Calculated properties

Crystal  Case  Method  Remark  Result
otherwise clean Si(001)-2×1  reaction SnH3* → SnH2* + H* (decomposition of an adsorbed fragment; the group's H moves to a surface Si atom that is three or more bonds from its site, and its Sn atom bonds to a surface Si atom that is two bonds from its site) at the two atoms of one dimer (Si-SnH3 and Si-H), 2.36 nm² cell  r2SCAN+rVV10  a state with two lone dangling bonds may have a lower, spin-polarized form  length of the new H-Si bond in the product 1.49 Å; length of the new Sn-Si bond in the product 2.65 Å
otherwise H-covered 3C-SiC(001)-2×1  reaction C2H5* → H* + C2H4(g) (β-hydride elimination; the group's β H atom goes to the Si atom that bore the alkyl) at the two atoms of one dimer (Si-C2H5 and Si-H), in-plane supercell area 1.52 nm²  r2SCAN+rVV10  other bonds change too  length of the new H-Si bond in the product 1.70 Å